Within RPBE ΔSCF on r2SCAN+rVV10 geometries, a surface W atom (bonded to 10 W, and to 2 C and O of the adsorbate; 0.1 Å above the adsorbate-free surface's top heavy atom) beside the adsorbed product of the step CCTBA → CO* + C11H10Co2O5* (CCTBA dissociates at its Co-C bond) on bare W(110) slab (0.88 nm⁻² coverage) (remark: its lab check passed, but had no case like this; the product may have lower forms) is found to have a core-level W 4f7/2 binding energy (from the Fermi level, calibrated to one measured line) of 31.54 eV and a core-level W 4f7/2 binding-energy shift (relative to the substrate's own line) of 0.14 eV.